Calculated properties

Compound	Space group	System	Theory	Remark	Result
H/diamond(111) (one H on each outermost C)	-	band of the umbrella of CH3 bonded to Si (mixed with the bend of CH bonded to three C; 2 modes per cell) at the reacting site after the step C-H* + SiMe3(NMe2) → C-SiMe3* + HNMe2, 0.9 nm² surface cell	rev-vdW-DF2	the product may have lower forms	harmonic wavenumber (intensity-weighted mean) 1242 cm-1
hydroxylated monoclinic HfO2(-111), with 2.3 terminal OH and 2.3 bridging OH per nm²	-	band of the O-H stretch of OH bonded to two Hf (one mode per cell) at the reacting site before the step O-HfCl3* + H2O → O-HfCl2(OH)* + HCl (earlier: HfCl4 binds at O-H and loses Cl as HCl), 1.3 nm² cell	rev-vdW-DF2	such values missed their lab check in r2SCAN+rVV10	harmonic wavenumber 3654 cm-1
low quartz (silicon(IV) oxide)	-	N–Mg defect pair (NO–MgSi), charge +1, C1 symmetry, local vibrational mode: the only one, mainly a stretch of O-N	HSE06 at r2SCAN's lattice	its lab check passed, but had no case like this	harmonic wavenumber 1569 cm-1
wurtzite zinc monoxide	-	vacancy–N defect pair (VO–NO), charge -1, Cs symmetry, local vibrational mode: the 2nd highest of 3, mainly a stretch of Zn-N	HSE06 at r2SCAN's lattice	its lab check passed, but had no case like this	harmonic wavenumber 649 cm-1
hydroxyl-terminated α-Al2O3(0001) (15.3 μ-OH/nm²)	-	band of the scissor of SiH2 bonded to Cl and O (mixed with the wag of SiH2 bonded to Cl and O; one mode per cell) at the reacting site after the step O-H* + SiH2Cl2 → O-SiH2Cl* + HCl, 1.4 nm² surface cell	rev-vdW-DF2	such values missed their lab check in r2SCAN+rVV10; the product may have lower forms	harmonic wavenumber 990 cm-1
bare Mo(110)	-	band of the symmetric Mo-F stretch of F bonded to three Mo (one mode per cell) at the reacting site before the step F* + H* → HF (earlier: HF dissociates at a bond to H), 1.1 nm² cell	GGA-PBEsol	such values missed their lab check in r2SCAN+rVV10	harmonic wavenumber 406 cm-1
β-trisilicon tetranitride	-	Mg-for-Si substitution (MgSi), charge -1, Cs symmetry, local vibrational mode: the 2nd highest of 3, mostly of atoms other than the defect's Mg	HSE06 at r2SCAN's lattice	-	harmonic wavenumber 1202 cm-1
elemental silicon-I	-	Cl–C defect pair (Cl_i–C_Si), charge -1, Cs but nearly C3v symmetry, local vibrational mode: the 2nd highest of 3	RPBE at r2SCAN's lattice	-	harmonic wavenumber (64-site cell, one k-point) 682 cm-1
gaseous SeHBr	-	name: bromohydridoselenium	ωB97X-D3(BJ)	-	harmonic wavenumber (mode 1 of 3 in ascending order) 330 cm-1; harmonic wavenumber (mode 2 of 3 in ascending order) 789 cm-1; harmonic wavenumber (mode 3 of 3 in ascending order) 2483 cm-1
wurtzite gallium mononitride	P63mc	H–Sc defect pair (H_i–Sc_Ga), charge +1, Cs symmetry, local vibrational mode: the highest of 5, mainly a stretch of N-H	RPBE at r2SCAN's lattice	-	harmonic wavenumber 3261 cm-1
hafnon (hafnium(IV) silicate)	-	H–Si defect pair (H_i–Si_Hf), charge +1, C1 symmetry, local vibrational mode: the 2nd highest of 3, a bend or wag of H across its bond to O	RPBE at r2SCAN's lattice	-	harmonic wavenumber 1232 cm-1
beta-gallium sesquioxide	C2/m	C-for-O substitution (CO), charge -1, at a 3-fold site of O, Cs symmetry, local vibrational mode: the 2nd highest of 2	PBEsol at r2SCAN's lattice	its lab check passed, but had no case like this	harmonic wavenumber 837 cm-1